First-principles data

DFT (PBEsol) predicts that the (101) surface of Hf3Si2 (P4/mbm) (9.6 Å film) has a theoretical band gap of 0.00 eV.